{"formula": "one chlorine atom introduced into the amorphous W64B20N16 structure", "case": "in one cell, at the highest saddle of the easiest endless path, with nearby atoms W 2.22, W 2.27, W 2.28, W 2.42, W 2.62 Å away, without zero-point energy", "xc": "RPBE on rescaled r2SCAN geometries", "remark": "not checked against measurements; for H in metallic glasses such barriers are mostly above the measured ones; a learned potential made the glass", "activation energy of permeation (per atom, from Cl2 gas) [eV]": 4.84}
{"formula": "one carbon atom introduced into the amorphous Mo2C structure", "case": "in one cell, at the highest saddle of the easiest endless path, with nearby atoms Mo 1.91, Mo 1.98, Mo 2.14, Mo 2.15, C 2.18 Å away, without zero-point energy", "xc": "DFT (r2SCAN)", "remark": "not checked against measurements; exchange with the host's own atoms wasn't searched, and may be easier; for H in metallic glasses such barriers are mostly above the measured ones; a learned potential made the glass", "activation energy of permeation (per atom, from diamond) [eV]": 2.35, "activation energy of diffusion [eV]": 2.91}
{"formula": "an extra Br atom in amorphous Ta2N", "case": "in one cell, at the highest saddle of the easiest endless path, with nearby atoms Ta 2.42, Ta 2.43, Ta 2.56, N 2.66, Ta 2.67, N 2.72, N 2.73, Ta 2.76, Ta 2.95 Å away, without zero-point energy", "xc": "RPBE on rescaled r2SCAN geometries", "remark": "not checked against measurements; an unconverged hop may be higher; for H in metallic glasses such barriers are mostly above the measured ones; a learned potential made the glass", "activation energy of permeation (per atom, from Br2 gas) [eV]": 5.18}
{"formula": "one chlorine atom introduced into the amorphous Ta75Si25 structure", "case": "in one cell, at the highest saddle of the easiest endless path, with nearby atoms Ta 2.33, Ta 2.34, Ta 2.40, Ta 2.41, Ta 2.95 Å away, without zero-point energy", "xc": "RPBE on rescaled r2SCAN geometries", "remark": "not checked against measurements; for H in metallic glasses such barriers are mostly above the measured ones; a learned potential made the glass", "activation energy of permeation (per atom, from Cl2 gas) [eV]": 3.07}
{"formula": "an extra O atom in amorphous W64B20N16", "case": "in one cell, at the highest saddle of the easiest endless path, with nearby atoms W 1.93, W 1.98, W 2.10 Å away, without zero-point energy", "xc": "PBEsol on rescaled r2SCAN geometries", "remark": "not checked against measurements; for H in metallic glasses such barriers are mostly above the measured ones; a learned potential made the glass", "activation energy of permeation (per atom, from triplet O2 gas) [eV]": -0.53, "activation energy of diffusion [eV]": 2.33}
{"formula": "one boron atom introduced into the amorphous W2N structure", "case": "in one cell, at the highest saddle of the easiest endless path, with nearby atoms W 2.03, W 2.11, N 2.31, W 2.41, W 2.53 Å away, without zero-point energy", "xc": "RPBE on rescaled r2SCAN geometries", "remark": "not checked against measurements; a cell of the glass isn't fully settled; the settled glass's own saddles weren't calculated, which makes the barrier unsure; for H in metallic glasses such barriers are mostly above the measured ones; a learned potential made the glass", "activation energy of permeation (per atom, from α-rhombohedral B) [eV]": 1.29, "activation energy of diffusion [eV]": 2.30}
{"formula": "one carbon atom introduced into the amorphous MoN structure", "case": "mean across simulation boxes, uncorrected for zero-point motion", "xc": "PBEsol on rescaled r2SCAN geometries", "remark": "not checked against measurements; the glass itself settled at a saddle, which makes this unsure; leaves out a cell with no converged saddle; for H in metallic glasses such barriers are mostly above the measured ones; a learned potential made the glass", "activation energy of permeation (per atom, from diamond) [eV]": 2.97}
{"formula": "an extra F atom in amorphous Ti42C17N41", "case": "in one cell, at the highest saddle of the easiest endless path, with nearby atoms Ti 2.05, Ti 2.13, Ti 2.28, Ti 2.36 Å away, without zero-point energy", "xc": "DFT (r2SCAN)", "remark": "not checked against measurements; for H in metallic glasses such barriers are mostly above the measured ones; a learned potential made the glass", "activation energy of permeation (per atom, from F2 gas) [eV]": -2.28}
{"formula": "one sulfur atom introduced into the amorphous Ti35Si22N43 structure", "case": "one supercell, at the highest saddle point of the lowest-barrier percolating path, neighbors N 1.95, Ti 2.35, Ti 2.46, Ti 2.48, Ti 2.50, Ti 2.93 Å, no zero-point energy", "xc": "PBEsol on rescaled r2SCAN geometries", "remark": "not checked against measurements; the glass itself settled at a saddle, which makes this unsure; for H in metallic glasses such barriers are mostly above the measured ones; a learned potential made the glass", "activation energy of permeation (per atom, from triplet S2 gas) [eV]": 0.31}
{"formula": "one oxygen atom introduced into the amorphous Ti38B25N37 structure", "case": "mean across simulation boxes, uncorrected for zero-point motion", "xc": "DFT (r2SCAN)", "remark": "not checked against measurements; a cell of the glass isn't fully settled; the settled glass's own saddles weren't calculated, which makes the barrier unsure; for H in metallic glasses such barriers are mostly above the measured ones; a learned potential made the glass", "activation energy of permeation (per atom, from triplet O2 gas) [eV]": -1.33}
{"formula": "one nitrogen atom introduced into the amorphous Ta50N32O18 structure", "case": "single cell, highest saddle along the lowest-barrier percolating path, neighbours Ta at 1.95, 1.96, 2.02, 2.15 Å, no ZPE", "xc": "DFT (r2SCAN)", "remark": "not checked against measurements; exchange with the host's own atoms wasn't searched, and may be easier; for H in metallic glasses such barriers are mostly above the measured ones; a learned potential made the glass", "activation energy of permeation (per atom, from N2 gas) [eV]": 0.65}
{"formula": "an extra S atom in amorphous Ti35Al15N50", "case": "mean over cells, without zero-point energy", "xc": "RPBE on rescaled r2SCAN geometries", "remark": "not checked against measurements; the glass itself settled at a saddle, which makes this unsure; an unconverged hop may be higher; one hop may have a higher saddle; for H in metallic glasses such barriers are mostly above the measured ones; a learned potential made the glass", "activation energy of permeation (per atom, from triplet S2 gas) [eV]": 2.08}
{"formula": "one oxygen atom introduced into the amorphous Cu50Ta50 structure", "case": "mean across simulation boxes, uncorrected for zero-point motion", "xc": "DFT (r2SCAN)", "remark": "not checked against measurements; for H in metallic glasses such barriers are mostly above the measured ones; a learned potential made the glass", "activation energy of permeation (per atom, from triplet O2 gas) [eV]": -2.27}
{"formula": "one hydrogen atom introduced into the amorphous W64B20N16 structure", "case": "mean across simulation boxes, uncorrected for zero-point motion", "xc": "DFT (r2SCAN)", "remark": "not checked against measurements; for H in metallic glasses such barriers are mostly above the measured ones; a learned potential made the glass", "activation energy of permeation (per atom, from H2 gas) [eV]": 0.90, "activation energy of diffusion [eV]": 0.97}
{"formula": "one argon atom introduced into the amorphous Ti37Al27C36 structure", "case": "mean across simulation boxes, uncorrected for zero-point motion", "xc": "PBEsol on rescaled r2SCAN geometries", "remark": "not checked against measurements; a saddle's energy may be too low, if the glass itself settled; an unconverged hop may be higher; leaves out a cell with no converged saddle; for H in metallic glasses such barriers are mostly above the measured ones; a learned potential made the glass", "activation energy of permeation (per atom, from Ar gas) [eV]": 6.42}
{"formula": "an extra B atom in amorphous Al60Ti40", "case": "in one cell, at the highest saddle of the easiest endless path, with nearby atoms Al 2.01, Ti 2.05, Ti 2.17, Al 2.25, Ti 2.31 Å away, without zero-point energy", "xc": "DFT (r2SCAN)", "remark": "not checked against measurements; a learned potential made the glass", "activation energy of permeation (per atom, from α-rhombohedral B) [eV]": 1.03, "activation energy of diffusion [eV]": 1.91}